First-principles data

Task: estimate the transition-state theory on optB88-vdW//r2SCAN+rVV10 (no better than guessing on published processes) result for the initial uptake of MoOCl4 with no inhibitor on TiN(111) having a complete layer of O at the next N positions with H on one O in three, as against amorphous SiO2 with 4.1 OH/nm² (partial pressure of the precursor: 10 Pa) (remark: r2SCAN+rVV10 missed its lab check on sticking probabilities; first steps on ideal surfaces, not a film's selectivity; one patch of a glass that a learned potential made; the slab has a lower form; this approach missed its lab check on selectivity).
Answer: base-10 logarithm of the oxidized-TiN-to-SiO2 uptake rate ratio at 250 °C 1.1, base-10 logarithm of the oxidized-TiN-to-SiO2 uptake rate ratio at 400 °C 1.9 and base-10 logarithm of the oxidized-TiN-to-SiO2 uptake rate ratio at 550 °C 2.4

Task: estimate the r2SCAN+rVV10 result for the removal of one surface atom as SiH4(g) on hydrogen-modified NiSi(010) (initially bare, 28.3 adsorbed H/nm², Pnma indexing with b as the smallest lattice constant) (1.13 nm² slab cell) (remark: not checked against measurements; a rebuilt layer, which a real surface needn't reach; an upper bound; the starting surface has a lower form).
Answer: E_removal (easiest site found, any ligands from the surface) 1.16 eV

Task: estimate the r2SCAN ΔSCF result for a vacant O site in indium gallium zinc oxide [P2/m, No. 10] (Ga and Zn ordered in rows, charge 0, on the O site with 2 Ga at 1.88 to 2.15 Å and 2 Zn at 1.97 Å, atom: Ga with 4 O at 1.95 to 2.19 Å, 1.6 Å from the defect) (remark: such values missed their lab check, which had only other elements).
Answer: ΔBE(Ga 2p) vs. defect-free bulk -0.42 eV, initial-state contribution to the Ga 2p core-level shift relative to the perfect crystal 0.15 eV and final-state term of the Ga 2p CLS (referenced to the defect-free bulk) -0.57 eV

Q: What does r2SCAN+rVV10 give for W(NtBu)2(NMe2)2 adsorbed on bare TiN(100) (coverage 0.56 per nm², intact) (remark: this method missed its lab check)?
A: The electronic adsorption energy ΔE_ads, exothermic negative is -3.22 eV.

Task: estimate the HSE06-D3(BJ)//r2SCAN+rVV10 result for the reaction [C6H5N]H* + MoCl5 → [C6H5N]MoCl4* + HCl at a full inhibitor layer of aniline (bound by aniline → C6H6N* + H*; 1.4 per nm²), less one molecule per cell, on dried amorphous SiO2, with strained, exposed Si and 1.4 free OH per nm² (1.45 nm² cell) (remark: not checked against measurements; one patch of a glass that a learned potential made; the slab has a lower form).
Answer: transition-state energy relative to the separated reactants 0.96 eV, E_TS − E_IS, with the adsorbed state as initial state (IS) 2.16 eV, reaction energy with the products still adsorbed, referenced to the separated reactants -0.46 eV and ΔE_r for non-interacting reactants going to non-interacting products -0.20 eV

Task: estimate the DFT-r2SCAN result for S substituting for Si at the coincidence interface of tetragonal MoSi2(110) with N-terminated wurtzite AlN(000-1) (one solute atom per 0.71 nm², matched at 4:9 surface cells, rotated by 0.1°, AlN strained by -2.8% and -3.1%) (remark: not checked against measurements; an idealized interface, with no sites tried inside the AlN; the conductor would break within itself first; the fracture surfaces are metastable).
Answer: free-surface segregation energy from a substitutional site in bulk MoSi2 (negative if bound), solute on the MoSi2 fracture surface -3.74 eV

Task: estimate the optB88-vdW//rev-vdW-DF2 result for Al(CH3)F(ads) → AlF(ads) + CH3(ads) on mixed-terminated (Al/Ir) IrAl(110) (remark: the same calculation in rev-vdW-DF2 missed its lab check).
Answer: energy barrier for the surface reaction from the adsorbed initial state 0.90 eV

Task: estimate the rev-vdW-DF2 result for the elementary step AlF2I* → AlFI* + F* at the Al/Co-terminated (110) surface of CoAl.
Answer: stretched Al-F bond length in the TS geometry (bond breaking) 2.63 Å, imaginary frequency of the transition state (magnitude, rigid slab) 136 1/cm, net Bader charge of the adsorbate at the transition state -0.54 e and change in forward activation energy on including zero-point energy -0.02 eV